First-principles data

pristine AlN(10$\bar{1}$0), Cl atom (bonded to Ta) of intact adsorbed TaCl5, adsorbed at an areal density of 1.08/nm² / r²SCAN+rVV10 (remark: partly dissociated, with a bond stretched by over 18%; at best metastable, as a reacted form is lower) / bond length Cl-Ta 2.34 Å / height above the adsorbate-free surface's top heavy atom 3.9 Å